Computed values

Zr10CrSb4As (C2) was studied in MGGAC, where its mean density of states in a window of roughly ±0.4 eV centred on EF equals 0.782 states/eV per atom.

Within N12, a neutral oxygen vacancy (V(O)) (4-fold site) in RbAmCO5 (P63/mmc) (48-atom cell) (remark: doubtful) is found to have a mean density of states in a window of roughly ±0.4 eV centred on EF of 0.488 states/eV per atom and a DOS spin polarization near EF of 100 %.

Within BLYP, ZrRhAl5 (P4/mmm) is found to have a mean density of states in a window of roughly ±0.4 eV centred on EF of 0.318 states/eV per atom.

Ti2Ir13Rh (Amm2) (far pair) was studied in OFR2, where its mean density of states in a window of roughly ±0.4 eV centred on EF equals 0.776 states/eV per atom.

Indium replacing cobalt (In(Co)) in L21 Co2FeSi (1 in 16) was studied in r²SCAN, where its mean density of states in a window of roughly ±0.4 eV centred on EF equals 0.516 states/eV per atom, its DOS spin polarization near EF equals -47.24 %, its net magnetic moment of the simulation cell (spin only) equals 46.4 Bohr magnetons and its largest single-site spin moment (m_max) equals 3.093 Bohr magnetons.

Zirconium replacing gadolinium (Zr(Gd)) in Gd4Sb3 (I-43d) (1 in 16) was studied in LDA, where its mean density of states in a window of roughly ±0.4 eV centred on EF equals 2.595 states/eV per atom, its DOS spin polarization near EF equals -69.05 %, its net magnetic moment of the simulation cell (spin only) equals 107.8 Bohr magnetons and its largest single-site spin moment (m_max) equals 7.005 Bohr magnetons.

Within r²SCAN, a neutral zinc vacancy (V(Zn)) (next to 4 Rh and 8 Zn) in RhCu2Zn5 (C2/m) (32-atom cell) is found to have a mean density of states in a window of roughly ±0.4 eV centred on EF of 0.273 states/eV per atom.

Within r²SCAN, Cu substituting for Ta (12-fold site) in Ta3B2 (P4/mbm) (16.7% Cu) is found to have a mean density of states in a window of roughly ±0.4 eV centred on EF of 0.231 states/eV per atom.

Within r²SCAN, a neutral rhodium vacancy (V(Rh)) (site 5 of 5) in Rh14CuAl (P4/mmm) (32-atom cell) is found to have a mean density of states in a window of roughly ±0.4 eV centred on EF of 1.263 states/eV per atom.

A neutral Mg-on-Al antisite in Mg3RhAl3Si2 (P31m) (54-atom cell) was studied in r²SCAN, where its mean density of states in a window of roughly ±0.4 eV centred on EF equals 0.317 states/eV per atom.

Within HSE06, Co3Ni4Al7 (Pm) is found to have a mean density of states in a window of roughly ±0.4 eV centred on EF of 0.318 states/eV per atom.

Silicon replacing germanium (Si(Ge)) (next to 2 Ge and 8 Hf) in Hf4MoGe3 (C2/c) (1 in 12) was studied in HSE06, where its mean density of states in a window of roughly ±0.4 eV centred on EF equals 0.361 states/eV per atom.